First-principles data

crystal	space group	theory	result
triclinic Cu₂MoO₅	P1̄	r2SCAN+U	density ρ 5.14 g/cm^3; signed distance to the hull of all other phases (positive above) 59 meV per atom
orthorhombic Cu₃SiO₅	Cmc2₁	r2SCAN	largest atomic magnetic moment 0.62 Bohr magnetons; spontaneous magnetization 0.00 T; lowest energy among non-FM spin configurations, referenced to FM -48 meV per magnetic atom